Simulation summary

rev-vdW-DF2 run on clean (110) surface of molybdenum, band of the antisymmetric C-H stretch of CH3 bonded to N (2 modes per cell) at the reacting site after the step NMe2* → MeN=CH2* + H* (earlier: NMe2 is adsorbed alone), 1.1 nm² supercell (remark: not checked against measurements; the product may have lower forms) finished: IIR per cell (E ⊥ surface) = 4.0 km/mol
rev-vdW-DF2 run on hydroxylated α-Al₂O₃(0001) (15.3 bridging OH/nm²), band of the bend of OH bonded to two Al (mixed with the Al-O stretch of OH bonded to two Al; the 3rd highest in wavenumber of 4 such; 2 modes per cell) at the reacting site after the step O-H* + Hf(MeCp)2Me(OMe) → O-Hf(MeCp)2(OMe)* + CH4, 1.4 nm² supercell (remark: not checked against measurements; the product may have lower forms; less sure, as it couples to atoms that were held) finished: IIR per cell (E ⊥ surface) = 2.4 km/mol
r2SCAN+rVV10 run on α-cristobalite SiO₂(101) with a single-silanol density of 4.9 nm⁻², band of the Si-O stretch of OH bonded to Si (2 modes per cell) at the reacting site after the step O-HfCl3* + NH3 → O-HfCl2(NH2)* + HCl (earlier: HfCl4 binds at O-H and loses Cl as HCl), 1.6 nm² supercell (remark: not checked against measurements; the product may have lower forms) finished: IIR per cell (E ⊥ surface) = 56 km/mol
r2SCAN+rVV10 run on amorphous InGaZnO₄ surface carrying 6.9 × 10¹⁴ OH/cm², band of the bend of OH bonded to Al and In (the lower in wavenumber of 2 such; one mode per cell) at the reacting site after the step O-AlCl2* + H2O → O-AlCl(OH)* + HCl (earlier: AlCl3 monomer binds at O-H and loses Cl as HCl), 1.2 nm² supercell (remark: not checked against measurements; one small patch, and a learned potential made the glass; noisy force constants; the product may have lower forms) finished: IIR per cell (E ⊥ surface) = 67 km/mol
rev-vdW-DF2 run on clean (111) surface of rhodium, band of the bend of CH bonded to two C and Co (the 5th highest in wavenumber of 6 such; 2 modes per cell) at the reacting site after the step CoCp(CO)2 → Co(C5H5)(CO)* + CO*, 1.0 nm² supercell (remark: not checked against measurements; the product may have lower forms) finished: IIR per cell (E ⊥ surface) = 0.7 km/mol
PBEsol run on AlN(101̄0) passivated with one OH group on every outermost Al and one H atom on every outermost N, band of the O-H stretch of weakly hydrogen-bonded OH bonded to Al (one mode per cell) at the reacting site after the step O-H* + MoO2Cl2 → O-MoO2Cl* + HCl, 0.9 nm² supercell (remark: not checked against measurements; the product may have lower forms) finished: IIR per cell (E ⊥ surface) = 16 km/mol
PBEsol run on bare Si(001)-2×1, band of the antisymmetric deformation of CH3 bonded to Si (2 modes per cell) at the reacting site after the step SiH3CH3(g) → SiH2CH3* + H* (at the two atoms of one dimer (bare Si and bare Si)), 2.4 nm² supercell (remark: not checked against measurements; the product may have lower forms) finished: IIR per cell (E ⊥ surface) = 3.5 km/mol
PBEsol run on bare Ir(111), band of the rock of CH3 bonded to Si (the highest in wavenumber of 3 such; 3 modes per cell) at the reacting site after the step SiHMe3 → SiMe3* + H*, 1.0 nm² cell (remark: not checked against measurements; the product may have lower forms) finished: IIR per cell (E ⊥ surface) = 65 km/mol
PBEsol run on β-Si₃N₄(0001) with surface densities of 6.0 nm⁻² for NH₂ and 6.0 nm⁻² for NH, band of the Si-N stretch of NH2 bonded to Si (mixed with the motion of the slab's own bonds; rock of NH2 bonded to Si; 7 modes per cell) at the reacting site after the step N-MoF5* + N2H4 → N-MoF4(NHNH2)* + HF (earlier: MoF6 binds at N-H and loses F as HF; one surface proton had also moved), 1.5 nm² supercell (remark: not checked against measurements; the product may have lower forms) finished: IIR per cell (E ⊥ surface) = 110 km/mol
PBEsol run on clean (111) surface of aluminum, band of the C-H stretch of CH3 bonded to N (mixed with the antisymmetric C-H stretch of CH3 bonded to N; the higher in wavenumber of 2 such; 2 modes per cell) at the reacting site after the step SiMe3(NMe2) → SiMe3* + NMe2*, 1.1 nm² supercell (remark: not checked against measurements; the product may have lower forms) finished: IIR per cell (E ⊥ surface) = 14 km/mol
rev-vdW-DF2 run on clean (110) surface of tungsten, band of the Mo-O stretch of O bonded to Mo and W (mixed with the W-O stretch of O bonded to Mo and W; one mode per cell) at the reacting site before the step MoO2Cl* → MoO2* + Cl* (earlier: MoO2Cl2 dissociates at its bond to Cl), 1.1 nm² supercell (remark: not checked against measurements; other bonds also changed, which the equation doesn't show) finished: IIR per cell (E ⊥ surface) = 2.5 km/mol
PBEsol run on bare hexagonal La2O3(0001), band of the umbrella of CH3 bonded to N (mixed with the antisymmetric deformation of CH3 bonded to N; 2 modes per cell) at the reacting site after the step SiMe3(NMe2) → SiMe3* + NMe2*, 1.2 nm² cell (remark: not checked against measurements; the product may have lower forms) finished: IIR per cell (E ⊥ surface) = 0.3 km/mol
PBEsol run on clean Si0.25Ge0.75(001)-2×1, band of the Si-C stretch of CH3 bonded to Si (mixed with the wag of SiH2 bonded to C and Si; one mode per cell) at the reacting site after the step SiH3CH3(g) → SiH2CH3* + H* (at the two atoms of one dimer (bare Si and bare Si)), 2.5 nm² cell (remark: not checked against measurements; the product may have lower forms; rough, from few k-points) finished: in-plane infrared intensity Ix + Iy per cell = 15 km/mol
r2SCAN+rVV10 run on ZnS(110) (B3 structure) with a partially dissociated H₂S layer (1:1 with surface Zn, one-third present as SH + H), band of the S-H stretch of weakly hydrogen-bonded SH2 bonded to Zn (the 2nd highest in wavenumber of 4 such; one mode per cell), 1.2 nm² supercell (remark: not checked against measurements) finished: IIR per cell (E ⊥ surface) = 0.6 km/mol
r2SCAN+rVV10 run on clean (0001) surface of ruthenium, band of the symmetric Ru-C stretch of CH3 bonded to three Ru (one mode per cell) at the reacting site after the step AlMe2(OiPr) → AlMe(OiPr)* + Me*, 1.0 nm² supercell (remark: not checked against measurements; the product may have lower forms) finished: IIR per cell (E ⊥ surface) = 0.1 km/mol
PBEsol run on Ge(100)-(2×1) surface made up of H–Ge–Ge–SH dimers with all SH groups on one side of the row, band of the symmetric C-H stretch of CH3 bonded to N (6 modes per cell) at the reacting site after the step S-H* + Hf(NMe2)4 → S-Hf(NMe2)3* + HNMe2, 1.3 nm² supercell (remark: not checked against measurements; the product may have lower forms; rough, from few k-points) finished: in-plane infrared intensity Ix + Iy per cell = 520 km/mol
r2SCAN+rVV10 run on amorphous HfO₂ surface carrying 6.7 × 10¹⁴ OH/cm², band of the O-H stretch of weakly hydrogen-bonded OH bonded to two Hf (the lower in wavenumber of 2 such; one mode per cell) at the reacting site before the step O-H* + O-HfCl3* → (O)2HfCl2* + HCl (earlier: HfCl4 binds at O-H and loses Cl as HCl), 1.2 nm² supercell (remark: not checked against measurements; one small patch, and a learned potential made the glass) finished: IIR per cell (E ⊥ surface) = 71 km/mol